r2SCAN + harmonic transition-state theory predicts that oxygen interstitial migration in cubic TiRu [Pm-3m] (under 1 bar each of H2O and H2, as if the solution stayed dilute and no compound formed) (remark: not checked against measurements) has a log10 permeability in atoms/(m·s) at 100 °C of -14.4, a log10 permeability in atoms/(m·s) at 400 °C of 1.3 and a log10 permeability in atoms/(m·s) at 800 °C of 8.7.
r2SCAN with a full core hole gives an O atom (neighbours Ga at 1.86 Å (which has 4 O), Zn at 1.94 Å (4 O), In at 2.14 Å (5 O)) in amorphous oxide with a metal composition of In:Ga:Zn = 1:3:2 (defect-free, quenched sample 5, 1 eV broadening, energy scale calibrated to ZnO's measured peak) (remark: such values missed their lab check; a learned potential made the glass) an O K-edge absorption onset at a cross section of 0.25 Mb of 532.02 eV, a centre of gravity of the oxygen K-edge X-ray absorption spectrum over 528–548 eV of 538.40 eV, an oxygen K-edge absorption peak energy (1st of 3 peaks) of 533.5 eV, an O K-edge XAS peak position (peak 2 of 3) of 538.0 eV and an O K-edge XAS peak energy E<sub>peak</sub> (3rd of 3) of 544.0 eV.
r2SCAN-D4//ωB97X-D3(BJ) predicts that the reactant complex of the gas-phase protolysis NiCl<sub>2</sub> + HN(CH<sub>3</sub>)<sub>2</sub> → Ni(N(CH<sub>3</sub>)<sub>2</sub>)Cl + HCl (triplet) (remark: not checked against measurements) has an enthalpy relative to the separated reactants at 298 K of -143.9 kJ mol⁻¹.
RPBE on r2SCAN geometries predicts that a sodium interstitial (Na<sub>i</sub>) in hexagonal niobium diboride (NbB<sub>2</sub>) [P6/mmm] (remark: not checked against measurements; it pushes an atom of B off its site) has a dissolution energy of Na, referenced to bulk Na of 11.43 eV.
r2SCAN on HSE06 geometries gives a zinc–vacancy defect pair (Zn<sub>Ga</sub>–V<sub>Ga</sub>) in wurtzite gallium nitride [P6<sub>3</sub>mc] (charge -1, spin 3/2, about C1 symmetry, nucleus: N with 3 Ga at 1.93 Å, 3.6 Å from the atom with the most spin) a quadrupolar coupling constant C<sub>Q</sub> for nitrogen-14 of 3.62 MHz and a net unpaired spin inside the atomic Voronoi polyhedron of 0.779 electrons.
r2SCAN+rVV10//rev-vdW-DF2 gives the reaction ZrCpCl3(g) + 2 SiH4(g) → ZrSi2(s) + CpH(g) + 2 H2(g) + 3 HCl(g) (remark: this method missed its lab check, putting depositions too far uphill) an electronic energy of reaction of 3.58 eV, a free energy change of the reaction at 200 °C, 1 bar of each gas of 1.87 eV, a free energy change of the reaction at 300 °C, 1 bar of each gas of 1.53 eV and a free energy change of the reaction at 400 °C, 1 bar of each gas of 1.18 eV.
LAK on r2SCAN geometries predicts that an In atom (bonded to 5 O at 2.07 to 2.37 Å) in In<sub>2</sub>O<sub>3</sub> in the amorphous phase (defect-free, quenched sample 5) (remark: such values missed their lab check, which had only other elements; a learned potential made the glass) has a QCC C_Q for In-115 of -201 MHz.
ωB97M-V/SMD//B3LYP-D4 with no outer waters predicts that [TiO(H<sub>3</sub>PO<sub>4</sub>)(H<sub>2</sub>O)<sub>4</sub>]²⁺ + H<sub>3</sub>PO<sub>4</sub> ⇌ [Ti(H<sub>2</sub>PO<sub>4</sub>)(H<sub>3</sub>PO<sub>4</sub>)(OH)(H<sub>2</sub>O)<sub>3</sub>]²⁺ + H<sub>2</sub>O in water (ligand, in any protonation state: phosphate) (remark: not checked against measurements, and ωB97M-V/SMD's mean absolute error on binding constants is 9.3 log units) has a log K<sub>eq</sub> at 25 °C of 4.1 and a standard reaction free energy ΔG° at 25 °C of -23.6 kJ mol⁻¹.
r2SCAN+rVV10 gives Al/Ir(111) (single adatom, 1.5% biaxial tensile strain) a nearest Ir neighbor distance in the transition-state geometry of the most favorable hop of 2.37 Å, a height h at the TS of the most favorable hop, above the top atom of the clean surface of 1.87 Å, a q<sub>Bader</sub> at the saddle point of the easiest hop of 1.37 e and an absolute Hirshfeld spin moment of the adatom at the saddle point of the easiest hop of 0.00 μB.
DD-r2SCAN gives antimony at the nitrogen position (Sb<sub>N</sub>) in wurtzite aluminum nitride [P6<sub>3</sub>mc] (net spin 1 μB at charge +1 and 0 μB at charge 0) (remark: the carrier changes its orbital on the way; from an extrapolated curve; such barriers missed their lab check, and real ones can be far lower) a classical hole trapping barrier from configuration-coordinate potential energy curves, defect charge 0 before capture of 1.03 eV.
r2SCAN on HSE06 geometries gives Mn on B's site in BN [F-43m] (charge -1, spin 5/2, about Td symmetry, nucleus: N with 4 B at 1.56 to 1.59 Å, 3.0 Å from the atom with the most spin, mean of 12 alike) (remark: in a test radical the isotropic part was over 25% off the all-electron value) an a<sub>iso</sub>(¹⁴N) of 0.53 MHz and a ¹⁴N dipolar HFCC A<sub>dip</sub> (A∥ = A<sub>iso</sub> + 2A_dip) of 0.22 MHz.
ωB97M-V//ωB97X-D3(BJ) gives the gas-phase dissociation Cr(C2H4)(CO)4⁺ → Cr(CO)4⁺ + C2H4 (remark: not checked against measurements; far from the other functionals; the double hybrid and the other functionals disagree; a ground state's spin is unsure) a D(0 K) of 0.62 eV.
BEEF-vdW on rescaled rev-vdW-DF2 geometries gives outward diffusion of H at the Ru(10-10) surface (the most weakly bound atom of an adsorbed layer of 14.4 H atoms/nm² (10 per cell), with the others left on the surface, from its most stable site 2.15 to 4.3 Å deep to that up to 2.15 Å deep) (remark: not checked against measurements) an overall activation energy (no ZPE) of 0.75 eV.
r2SCAN meta-GGA predicts that a freestanding 1.13-nm-thick (110)-oriented thin film of cubic cobalt disilicide (CoSi<sub>2</sub>) [Fm-3m] (6 atomic layers, with 5 Cl atoms/nm² adsorbed in an ordered layer on the top face, 300 K, current along [1-10], by projection on atomic spheres) has a fraction of the ballistic conductance carried by the adsorbed Cl atoms of 1.2 %, a relative contribution of atomic layer 1 from the top (cobalt and silicon) to the ballistic conductance of 15.0 %, a relative contribution of atomic layer 2 from the top (cobalt and silicon) to the ballistic conductance of 15.6 %, a relative contribution of atomic layer 3 from the top (cobalt and silicon) to the ballistic conductance of 13.7 %, a relative contribution of atomic layer 4 from the top (cobalt and silicon) to the ballistic conductance of 15.6 % and a relative contribution of atomic layer 5 from the top (cobalt and silicon) to the ballistic conductance of 14.6 %.
BEEF-vdW on rescaled rev-vdW-DF2 geometries gives Pt_Ti in Ti<sub>5</sub>Si<sub>3</sub>(0001) (Si/Ti-terminated, site depth 3.8 Å) (remark: the same calculation in rev-vdW-DF2 missed its lab check on pure metals) a substitution energy of Pt for Ti relative to bulk Pt and bulk Ti of 0.18 eV.
r2SCAN meta-GGA predicts that rock-salt AlN co-doped with 8.33 at.% In and 8.33 at.% La (cation basis) (stress-free, one quasi-random Al40In4La4N48 cell) (remark: the same calculation in r2SCAN+rVV10 missed its lab check) has an energy relative to the wurtzite phase of 539.7 meV per formula unit.